## Bi3SbAs2Se3Te6, 2D sheet
PBEsol results
ΔE_mix vs. isostructural 2D BiSbSeTe2 and 2D BiAsSeTe2: 7.652 meV per atom

## Bi3Sb2AsSe3Te6, 2D sheet
LDA results
remark: doubtful: it includes the strain energy of another functional's geometry
ΔE_mix vs. isostructural 2D BiSbSeTe2 and 2D BiAsSeTe2: 8.405 meV per atom